Formula; Symmetry; System; Method; Remark; V 2p CLS vs. substitutional vanadium (V) on the Si site in charge state +1 [eV]; Screening (final-state) component of the V 2p binding-energy shift vs. vanadium (V) substituting on the Si site, charge +1 [eV]
4H-SiC; P63mc; Mg on Si's site next to vanadium (V, which isn't a vacancy) on Si's site, 4H polytype, charge -1, on the Si site with 4 C at 1.88 to 1.89 Å and the Si site with 4 C at 1.89 to 1.90 Å, atom: V with 4 C at 1.82 to 1.96 Å, part of the defect; r2SCAN ΔSCF; "such values missed their lab check, which had only other elements; less sure, as charge may have moved towards the hole"; -1.12; 0.05